optB88-vdW//rev-vdW-DF2 gives the reaction AlH3(N(CH3)3)* → AlH2(N(CH3)3)* + H* on Rh(111) precovered with 1.9 acac per nm² (1.57 nm² cell, acac: acetylacetonate) (remark: the same calculation in rev-vdW-DF2 missed its lab check on clean surfaces' barriers; it may split as it lands) an activation energy (E_a) relative to the adsorbed reactant state of 0.08 eV.